Computed values

WC-gated stack (high-k: 1.4 nm HfO2, IL: 0.4 nm SiO2) with 3 N in the O plane
functional: r²SCAN
threshold voltage: 0.0413 V
channel sheet carrier density: 15.4 10¹²/cm²
WF_eff: 4.23 eV